{"compound": "Co2Pt8ZnCd", "space_group": "I4/mmm", "method": "MACE-MPA-0 (machine-learned potential)", "Voigt–Reuss–Hill shear modulus [GPa]": 75.96, "E_VRH [GPa]": 203.8, "highest Γ-point phonon frequency of the simulation cell [cm-1]": 206.9, "mixing enthalpy with respect to P4/mmm CoPt4Zn and P4/mmm CoPt4Cd [meV per atom]": 13.73, "ν_H": 0.341, "longitudinal wave speed c_L in a polycrystal [km s⁻¹]": 4.294}